Calculated properties

[HSE03] lithium iodide, thin film exposing the (110) face, about 10 Å thick, with silver in place of the outermost lithium: theoretical smallest direct gap = 2.622 eV
[PBE] Sr2ZrTiO6 (I4/m), Cl substituting for O (6-fold site), 1 in 24: theoretical widest gap near the Fermi level = 2.584 eV, theoretical gap between filled and empty levels = 0.000 eV
[PBE] CGeSi2(11-20) slab (No. 156), film thickness 5.3 Å: mean distance to the nearest neighbour = 2.000 Å, distance between the film's outermost nuclei = 4.443 Å, shortest distance between two atoms = 1.796 Å
[PBEsol] Br2Cl3Cs3IRb3 (No. 35), neutral interstitial Rb, supercell size: 36 atoms: largest shift of a host atom = 1.408 Å
[PBE] CHf2N(010) slab (No. 59), film thickness 9.2 Å: surface energy = 1.58 J/m2
[rev-vdW-DF2] HfSe4Sn (No. 10), free-standing 2D crystal, 2L: work function = 6.04 eV
[PBE] GeSi5Sn4 (No. 160): elastic constant C33 = 122.2 GPa, elastic constant C44 = 34.66 GPa, Poisson's ratio (Hill average) = 0.221, Vickers hardness (empirical estimate) = 5.827 GPa
[PBEsol] silicon ditelluride, neutral Si on the Te site in a sheet, supercell size: 36 atoms (remark: doubtful): density of states within about 0.4 eV of the Fermi level = 0.403 states/eV per atom